Computed values

* CsZnAlAs2 (space group I-4m2): HSE06 theoretical band gap 1.17 eV
* LiCaF3 (space group Pnma): PBE volume 11.4 Å³/atom